First-principles data

crystal & case & theory & remark & log10 of the equilibrium fractional coverage by the intact molecule at 250 °C, ignoring reactions \\
\hline
bare W(110) surface & HfCl4 adsorbed on a full inhibitor layer of tris(dimethylamino)(methyl)silane (bound by SiMe(NMe2)3 → SiC5H15N2* + C2H6N*; 1.3 per nm²), 1.48 nm² slab cell, gas phase at 10 Pa & transition-state theory on rev-vdW-DF2//r2SCAN+rVV10 & not checked against measurements; with estimated vibrations & -9.6 \\
amorphous SiO2 with 4.1 OH per nm² & tris(dimethylamino)silane adsorbed, 1.45 nm² cell, gas at 10 Pa & transition-state theory on HSE06-D3(BJ)//r2SCAN+rVV10 & not checked against measurements; one patch of a glass that a learned potential made; the slab has a lower form & -3.7 \\
a-HfO$_2$ slab with 6.7 surface OH per nm² & trimethylamine adsorbed, 1.19 nm² slab cell, gas phase at 10 Pa & transition-state theory on HSE06-D3(BJ)//r2SCAN+rVV10 & not checked against measurements; one patch of a glass that a learned potential made & -2.3 \\
bare TiN(100) & tricarbonyl(1,3-cyclohexadiene)ruthenium adsorbed, 1.16 nm² cell, gas at 10 Pa & transition-state theory on r2SCAN+rVV10 & not checked against measurements & -1.2 \\
bare Ru(0001) surface & acetylacetone (enol) adsorbed, 1.01 nm² slab cell, gas phase at 10 Pa & transition-state theory on r2SCAN+rVV10 & - & 0.0 \\
bare Mo(110) & Mo(CO)6 adsorbed on a full inhibitor layer of 1-octanethiol (bound by OctSH → C8H17S* + ½ H2; 5.9 per nm²), 1.54 nm² cell, gas at 10 Pa & transition-state theory on optB88-vdW//r2SCAN+rVV10 & not checked against measurements; with estimated vibrations & -8.6 \\
a-Al$_2$O$_3$ slab with 7.2 surface OH per nm² & H2O adsorbed on a full inhibitor layer of aniline (bound by aniline + OH* → C6H6N* + H2O; 4.5 per nm²), 1.11 nm² slab cell, gas phase at 10 Pa & transition-state theory on ωB97M-V//r2SCAN+rVV10 & r2SCAN+rVV10 missed its lab check on layers' densities and losses; one patch of a glass that a learned potential made; the slab has a lower form & -4.5 \\
bare Cu(100) surface & tetrakis(ethylmethylamido)hafnium adsorbed, 1.01 nm² slab cell, gas phase at 10 Pa & transition-state theory on rev-vdW-DF2//r2SCAN+rVV10 & this method missed its lab check on desorption; crowded by its periodic images & -4.2 \\
surface product of MoOF$_4$ + N-H* → N-MoOF$_3$* + HF on a-Si$_3$N$_4$ with 4.3 NH$_2$ and 4.3 NH sites per square nanometer & H2 adsorbed, 1.16 nm² slab cell, gas phase at 10 Pa & transition-state theory on HSE06-D3(BJ)//r2SCAN+rVV10 & not checked against measurements; one patch of a glass that a learned potential made; the slab has a lower form & -7.6 \\
bare C54-TiSi2(001) & tricarbonyl(trimethylenemethane)ruthenium adsorbed on a full inhibitor layer of butanethiol (bound by BuSH → C4H9S* + H*; 5.1 per nm²), 1.57 nm² cell, gas at 10 Pa & transition-state theory on r2SCAN+rVV10 & not checked against measurements; the slab has a lower form; with estimated vibrations & -10.4 \\
amorphous TiO2 with 4.1 OH per nm² & (dimethylamino)trimethylsilane adsorbed, 1.46 nm² cell, gas at 10 Pa & transition-state theory on ωB97M-V//r2SCAN+rVV10 & not checked against measurements; one patch of a glass that a learned potential made & -3.7 \\